Calculated properties

Task: estimate the r²SCAN on r²SCAN+rVV10 geometries result for an Al atom (bonded to 3 Cl, and to O of the surface) of intact adsorbed AlCl3 on hydroxylated monoclinic HfO2(001), with 7.6 bridging OH per nm² (coverage 0.95 per nm²) (remark: at best metastable, as a reacted form is lower).
Answer: atoms-in-molecules (AIM) charge on Al in the ground state 2.41 e, q_Bader(Al) with the core hole (hole charge included) 2.66 e and change in adsorbate Bader electron population from the ground state to the core-hole state (overestimates electron transfer) 0.21

Q: What does r²SCAN on r²SCAN+rVV10 geometries give for an Al atom (in C4H10AlO; bonded to O and C, and to 3 O of the surface) of the adsorbed product of the step O-H* + AlMe2(OiPr) → O-AlMe(OiPr)* + CH4 on chlorine-passivated α-Al2O3(0001), 5.1 terminal Cl + 5.1 bridging OH per nm² (at a coverage of 0.73/nm²) (remark: the product may have lower forms)?
A: The atoms-in-molecules (AIM) charge on Al in the ground state is 2.40 e, the q_Bader(Al) with the core hole (hole charge included) is 2.65 e and the change in adsorbate Bader electron population from the ground state to the core-hole state (overestimates electron transfer) is 0.35.

Q: What does r²SCAN give for an Al–Be defect pair (AlGa–BeGa) in wurtzite gallium mononitride (charge -1, atom: Al with 4 N at 1.88 to 1.93 Å, part of the defect)?
A: The QTAIM atomic charge of Al in the ground state is 2.41 e.

Q: What does r²SCAN give for Al migration by the vacancy mechanism in IrSi (Pnma) (on Si's site, paired with a vacancy of Si, axes b < a < c)?
A: The q_Bader(Al) at the transition state is 2.20 e, the magnetic moment of Al at the transition state is 0 μB, the saddle-point relaxation volume is 0.3 Å³, the d_min(Al-Ir) at the TS is 2.43 angstrom and the d_min(Al-Si) at the TS is 2.43 angstrom.

Q: What does r²SCAN on r²SCAN+rVV10 geometries give for a surface Al atom (bonded to 9 Al, and to Ga of the adsorbate; 0.1 Å above the adsorbate-free surface's top heavy atom; one of 3 alike) beside reacted GaEt3 (split into C4H10Ga (on Al) and C2H5 (on Al)) on bare Al(111) surface (at a coverage of 0.91/nm²) (remark: other products may be lower)?
A: The atoms-in-molecules (AIM) charge on Al in the ground state is 0.21 e, the q_Bader(Al) with the core hole (hole charge included) is -1.27 e and the range of initial-state Al 2p3/2 core-level shifts among like atoms (max − min) is 0.24 eV.

Q: What does r²SCAN on r²SCAN+rVV10 geometries give for an Al atom (in C2H6Al; bonded to 2 C, and to N and Ti of the surface) of the adsorbed product of the step AlMe3 → AlMe2* + Me* on pristine TiN (100) facet (at a coverage of 0.86/nm²) (remark: the program warned about the relaxation's electronic state; the product may have lower forms)?
A: The atoms-in-molecules (AIM) charge on Al in the ground state is 1.83 e, the q_Bader(Al) with the core hole (hole charge included) is 1.45 e and the change in adsorbate Bader electron population from the ground state to the core-hole state (overestimates electron transfer) is 1.07.

Task: estimate the r²SCAN result for a Zn–vacancy defect pair (ZnAl–VN) in wurtzite aluminium nitride (P63mc, No. 186) (net charge +2 e).
Answer: Al Bader charge (mean of 2 atoms, 3.8 Å from defect centre) 2.41 e, Bader charge on a single N atom at 3.8 Å from the defect centre -2.41 e, N Bader charge (mean of 2 atoms, 4.1 Å from defect centre) -2.41 e and Bader charge on a single N atom at 5.3 Å from the defect centre -2.45 e